Q: What does SevenNet-0 (machine-learned potential) give for CsAlC$_2$S$_5$O (space group #1)?
A: The average volume per atom is 22.9 Å³ per atom.

Task: estimate the LDA result for In$_2$Al$_5$N$_4$As$_3$ (space group #160).
Answer: average volume per atom 15.3 Å³ per atom

Q: What does r2SCAN give for D022 NbAl$_3$?
A: The average volume per atom is 15.8 Å³ per atom.

Task: estimate the PBEsol result for InGaZnO4 (space group R3m) (-1% biaxial strain in the (0001) plane).
Answer: average volume per atom 11.5 Å³ per atom

Q: What does EAM (force field) give for Au$_3$Cu$_5$ (space group #65) (at 6 GPa)?
A: The average volume per atom is 13.2 Å³ per atom.

Task: estimate the LDA result for PdAl$_2$Se$_4$ (space group #121).
Answer: average volume per atom 22.8 Å³ per atom

Q: What does PET-OMAD-S (machine-learned potential) give for ScPt2Ag (space group P4/mmm)?
A: The average volume per atom is 16.4 Å³ per atom.

Q: What does PBEsol+D3(BJ)+SOC give for B4 MgSe?
A: The average volume per atom is 25.3 Å³ per atom.

Q: What does SevenNet-l3i5 (machine-learned potential) give for Al$_2$C$_3$N$_6$ (space group #167)?
A: The average volume per atom is 11.0 Å³ per atom.

Task: estimate the vdW-DF2 result for Sn$_4$Te$_4$SeS (space group #10).
Answer: average volume per atom 34.2 Å³ per atom

Task: estimate the r2SCAN result for TiPtCu$_4$ (space group #216).
Answer: average volume per atom 12.6 Å³ per atom

Q: What does PBEsol give for InGa$_3$As$_4$ (space group #25) (ε$_{biax}$ = -0.5% in the (010) plane)?
A: The average volume per atom is 23.8 Å³ per atom.

Task: estimate the LDA result for Nb$_4$Au (space group #87).
Answer: average volume per atom 17.1 Å³ per atom

Task: estimate the r2SCAN-L result for Pd$_4$ZnGaP (space group #123).
Answer: average volume per atom 15.1 Å³ per atom

Q: What does r2SCAN give for ZrHfIr$_6$ (space group #123)?
A: The average volume per atom is 15.4 Å³ per atom.

Q: What does r2SCAN give for Co$_4$Rh (space group #87) (ε$_{biax}$ = +2% in the (001) plane)?
A: The average volume per atom is 11.8 Å³ per atom.

Q: What does PBEsol give for Na$_3$O$_4$F (space group #139)?
A: The average volume per atom is 12.0 Å³ per atom.

Task: estimate the PBEsol result for Cs$_2$Cd$_2$OSe$_2$ (space group #12).
Answer: average volume per atom 28.5 Å³ per atom

Q: What does HISS+SOC give for InGa$_2$Al$_3$N$_6$ (space group #156)?
A: The average volume per atom is 11.3 Å³ per atom.

Q: What does PET-OMAD-S (machine-learned potential) give for Ta$_2$NbAsP$_2$ (space group #38)?
A: The average volume per atom is 16.0 Å³ per atom.

Q: What does r2SCAN+SOC give for LaYBi$_2$ (space group #12)?
A: The average volume per atom is 34.0 Å³ per atom.

Task: estimate the WC result for zinc blende BeS (space group #216) (ε$_{biax}$ = +2% in the (111) plane).
Answer: average volume per atom 14.7 Å³ per atom

Q: What does r2SCAN+SOC give for TaNbCo$_3$Cu (space group #160) (ε$_{biax}$ = -1.5% in the (0001) plane)?
A: The average volume per atom is 12.4 Å³ per atom.

Task: estimate the HSE06 result for LiAl3 (space group Cmmm).
Answer: average volume per atom 16.4 Å³ per atom